formula & symmetry & system & theory & remark & result \\
\hline
Co2Rh2MoTa3 & Fmm2, No. 42 & - & DFT-LDA & - & density of states within about 0.4 eV of the Fermi level 0.855 states/eV per atom \\
TaAlCa2O6 & P2_1/c, No. 14 & - & SevenNet-l3i5 (machine-learned potential) & - & volume 11.4 Å³ per atom \\
In5AuLa & P4/mmm, No. 123 & neutral antisite In on the La sublattice, 28-atom host supercell, chemical potentials taken from the elemental phases & r²SCAN & - & formation energy 2.83 eV \\
CoPt8 & I4/mmm & - & HSE & - & density of states within about 0.2 eV of the Fermi level 0.602 states/eV per atom; spin polarisation near the Fermi level -1.05 %; largest spin moment on one atom 2.516 μB \\
(100) CoRuSc6 surface & I4/mmm, No. 139 & film 11.1 angstroms in thickness & GGA-PBEsol & - & work function 3.49 eV \\
Ni15PtCo4 & P4/mmm, No. 123 & Pd dopant on a Co site (site 2 of 2), 25% Pd-doped & GGA-PBEsol & - & density of states within about 0.4 eV of the Fermi level 1.375 states/eV per atom; spin polarisation near the Fermi level -64.63 %; net spin moment of the cell 15.42 μB; largest spin moment on one atom 1.816 μB \\
MgCdSSe & Cm & neutral Se-on-S antisite (next to 2 Cd and 2 Mg), 36-atom cell, from the pure elements & HSE & - & formation energy 0.18 eV \\
hexagonal Laves phase Os2Yb & - & - & HSE12 & - & density of states within about 0.4 eV of the Fermi level 0.745 states/eV per atom \\
Al7Mg2Ca3 & - & (100) slab, film thickness ~14 Å, plane indexed on the ordered lattice, Sn replacing the outermost Al atoms & r²SCAN & doubtful: a label or description may not fit the structure that was computed & density of states within about 0.2 eV of the Fermi level 0.390 states/eV per atom \\
In2Zn4AsPN8 & Pm, No. 6 & - & DFT-LDA & doubtful: it includes the strain energy of another functional's geometry & energy of mixing from Zn2InPN4 and Zn2InAsN4 in the Pmn21 structure 4.283 meV/atom \\
(100) InScLa surface & P4/nmm, No. 129 & film 9.4 angstroms in thickness & HSE & - & computed band gap 0.00 eV \\
ZnCd7SeTe7 & Pmm2 & - & M08-SO & - & computed band gap 2.50 eV \\
Cu3BaS3 & R-3, No. 148 & - & optPBE-vdW & - & density of states within about 0.4 eV of the Fermi level 0.656 states/eV per atom \\
Mg4Zn3O7 & Imm2 & N substituting for O (site 4 of 7), 14.3% N & GGA-PBEsol & doubtful & net spin moment of the cell 0.333 μB; largest spin moment on one atom 0.231 μB \\
Au2Pd3Cr & P2/m, No. 10 & Co dopant on a Pd site (next to 6 Au, 2 Cr and 4 Pd), 1-in-12 replacement & vdW-DF2 & doubtful: it includes the strain energy of another functional's geometry & substitution energy 0.78 eV \\
HfMo2 & Fd-3m & neutral Hf vacancy, 24-atom cell & HSE & - & density of states within about 0.4 eV of the Fermi level 0.621 states/eV per atom \\